Simulation summary

[PET-MAD-S 1.6 (machine-learned potential)] Ta₃NbN₄ in Imm2, No. 44: volume = 10.8 Å³ per atom
[HSE06] BaOsCoO₆ in P312, No. 149: volume = 14.0 Å³ per atom